Computed values

Li2Zn2AsP (#115) | HSE06 (remark: doubtful: it includes the strain energy of another functional's geometry) | mixing energy relative to LiZnP and LiZnAs in the F-43m structure: 4.605 meV atom⁻¹